Q: What does r2SCAN on r2SCAN+rVV10 geometries give for a free-standing (112) film of 6 cation layers cut from anatase (I41/amd) TiO2 (with 1 H2O taken up on each face per 29 Å² cell) (remark: not checked against measurements; these methods wrongly put other TiO2 phases below rutile)?
A: The excess energy over bulk rutile (space group P42/mnm) and isolated H2O at 0 K is 50.8 meV per cation and the bulk energy of the corresponding polymorph with respect to rutile (P42/mnm) is -42.5 meV per cation.